Simulation summary

the reaction AlCpCl2* → AlCl2* + (Cp)* on Al-terminated γ-TiAl(110)
functional: optB88-vdW//rev-vdW-DF2
remark: this method puts whole depositions too far uphill
energy change of the surface reaction, each species adsorbed on its own: 0.18 eV

additional potassium atom in the amorphous AlN matrix, charge +1, mean over cells
functional: PBEsol on r²SCAN geometries
remark: not checked against measurements; a learned potential made the glass; a lower path may be missing
barrier for 10 Å migration out of its deepest site: 4.19 eV

In-Ga-Zn oxide (amorphous, 1:3:2 metal atomic ratio), In atom (bonded to 6 O; to 5 O without the defect; 3.81 Å from the defect) at an O vacancy holding one H (charge +1; as H on metal; the missing O was bonded to 2 Ga and 1 Zn; nearest metals Ga at 1.7 Å, Zn at 1.9 Å, Ga at 2.1 Å, Ga at 2.9 Å and In at 3.5 Å)
functional: LAK on r²SCAN geometries
remark: such values missed their lab check, which had only other elements; a learned potential made the glass
quadrupole coupling constant C_Q of ¹¹⁵In: 173 MHz

otherwise H-terminated Si(001)-(2×1) with rebonded SB steps, reaction SiH4(g) → SiH3* + H* (dissociative adsorption) at the two atoms of the upper terrace's last dimer (bare Si and bare Si), 4.73 nm² cell
functional: HSE06-D3(BJ)//r²SCAN+rVV10
remark: r2SCAN+rVV10 missed its lab check on barriers
ΔE‡ (from the adsorbed state): 0.22 eV
transition-state energy relative to the separated reactants: -0.12 eV
backward reaction barrier: 2.22 eV
overall activation energy, largest rise from any state to a later one: 0.22 eV

decomposition of chemisorbed or physisorbed SiFI<sub>2</sub> to surface-bound SiFI and I on Ni/Si-terminated NiSi(111)
functional: harmonic transition-state theory on RPBE//rev-vdW-DF2
remark: the surface itself rearranges; an adsorbate has partly split
log₁₀(k_−1/s⁻¹), reverse step, per site with θ = 1 for each reacting adsorbate, T = 300 °C: 5.9

gas-phase reaction [MgMe2]2 → 2 MgMe2
functional: ωB97M(2)//PBE0-D3(BJ)
remark: not checked against measurements
dissociation enthalpy at 298 K: 96.9 kJ mol⁻¹

am-InGaZnO<sub>4</sub>, O atom (bonded to 1 In, 1 Ga and 2 Zn; 2.82 Å from the defect) at an O vacancy (charge +2; the missing O was bonded to 2 In and 2 Ga; nearest metals Ga at 2.2 Å, In at 2.3 Å, Ga at 2.3 Å, In at 2.7 Å and Zn at 3.0 Å)
functional: r2SCAN
remark: such values missed their lab check; a learned potential made the glass; includes a lasting rearrangement of the glass
¹⁷O quadrupole coupling constant (C_Q): 2.21 MHz
quadrupole asymmetry parameter η: 0.72

substitutional niobium on the molybdenum sublattice of a suspended 2H-MoS<sub>2</sub> monolayer at 2% compressive biaxial strain
functional: r²SCAN+rVV10 + spin-orbit coupling
remark: such values missed their lab check
ε(-/0) − E<sub>v</sub>: 0.45 eV
E<sub>c</sub> − ε(-/0): 1.47 eV
ε(0/-1) vs. vacuum: -5.58 eV

monoclinic ordered Hf<sub>0.5</sub>Zr<sub>0.5</sub>O<sub>2</sub> [Pc, no. 7], Ti<sub>Hf</sub> defect, an ordered alloy, in its lowest form at each charge
functional: r2SCAN
remark: not checked against measurements
relaxation volume in charge state 0: -3.8 Å^3
rate of change of formation energy with (001) in-plane biaxial tensile strain at charge 0: 70 meV/%
strain coefficient of the formation energy for uniaxial stress along [100], tension positive, charge state q = 0: 8 meV/%

Al3Sc [Pm-3m], (211) surface, outer planes as cut: Al2/AlSc/Al2/AlSc at depths of 0.0/0.8/1.7/2.5 Å
functional: r²SCAN+rVV10//rev-vdW-DF2
remark: not checked against measurements
vacuum work function: 4.2 eV

gaseous BeBr2, name: beryllium dibromide
functional: binary-encounter-Bethe (BEB) theory on Hartree-Fock orbitals with an ωB97M-V threshold
remark: not checked against measurements
electron-impact TICS at 100 eV: 8.84 Å²
electron-impact TICS at 200 eV: 6.57 Å²
electron-impact TICS at 500 eV: 3.66 Å²
electron-impact TICS at 1000 eV: 2.17 Å²

Ni2Si [Pnma], 0.2 at.% excess Ni
functional: r²SCAN + transition-state theory with r²SCAN vibrations
remark: this method missed its lab check on diffusion in compounds; a lower path may exist
Arrhenius activation energy of the a-axis mass-transport diffusion coefficient of complete formula units (not a tracer coefficient) at 300 °C: 2.57 eV
log10[D<sub>f</sub>.u. (cm² s⁻¹)] for net mass transport, not tracer diffusion, at 100 °C, ∥ a: -36.6
log10[D<sub>f</sub>.u. (cm² s⁻¹)] for net mass transport, not tracer diffusion, at 300 °C, ∥ a: -24.5
log10[D<sub>f</sub>.u. (cm² s⁻¹)] for net mass transport, not tracer diffusion, at 400 °C, ∥ a: -21.1
a-axis Arrhenius prefactor of the formula-unit diffusivity for net mass transport, non-tracer: 0.01 cm²/s
a-axis formula-unit diffusion activation volume for net mass transport, not tracer diffusion: 1.13 atomic volumes

ilmenite polymorph of SrHfO<sub>3</sub>, stress-free, space group R-3
functional: HSE06 on r²SCAN+rVV10 geometries
remark: not checked against measurements; the ilmenite-type cell's phonons weren't tested
calculated electronic band gap: 6.3 eV

the aqueous cleavage of the Si-Ge bond of SiH(GeH3)2-GeH3 (a cluster model of SiGe) by OH⁻, 3 further explicit waters, etchant at 1 mol/L, associative path
functional: ωB97M-V/C-PCM//B3LYP-D4
remark: this method missed its lab check; no saddle was found, so a constrained structure stands in for it
Gibbs energy at 25 °C of the second transition state, where the silicon–germanium bond breaks, referenced to infinitely separated reactants: 33.8 kJ mol⁻¹

Al<sub>3</sub>O<sub>3</sub>N in non-crystalline form, one He atom
functional: r²SCAN on r²SCAN+rVV10 geometries
remark: not checked against measurements; a learned potential made the glass
median permeation activation energy E<sub>P</sub> (5 cells, maximum along the most favorable pathway through the glass, measured from the free gas): 1.93 eV
activation energy for diffusion, from the most stable site to the top of the easiest path through the glass (median of 5 cells): 1.58 eV

one Sc atom on freestanding graphene containing a 55-77 Stone-Wales defect
functional: HSE06+rVV10 on r²SCAN+rVV10 geometries
remark: the same calculation in r2SCAN+rVV10 missed its lab check
E<sub>b</sub> at the lowest-energy site, relative to the free atom (positive = bound): 2.89 eV
energy of the transition state for crossing the sheet, with the free atom as zero: 1.92 eV
most favorable site energy, adatom on the perfect sheet as reference: -1.69 eV
transition-state energy for passing through the sheet, relative to an adatom on the pristine sheet: 3.12 eV